DFT results

monoclinic gallia, [010] axis strained uniaxially by +3% by GFN1-xTB (tight binding) -> strain-induced change in total energy 4.403 meV per atom, uniaxial stress (tension positive) 4.074 GPa
LuIn2Si (#123) by LDA (VWN) (remark: doubtful) -> density of states within about 0.2 eV of the Fermi energy 0.376 states/eV per atom
HfNi6Ge3Si3 (#187), ε_biax = -0.75% in the (0001) plane by GGA-PBEsol -> lattice constant a 4.929 Å, lattice parameter c 7.691 Å, mass per unit volume 8.547 g/cm³, average nearest-neighbour interatomic distance 2.404 Å, shortest bond length from Si to its first coordination sphere 2.366 Å, longest Si bond length in the first coordination shell 2.630 Å
Ta3CN2 (#12), [100] axis strained uniaxially by +1% by r²SCAN -> longest Ta bond length in the first coordination shell 2.404 Å, mean transverse normal strain -0.262 %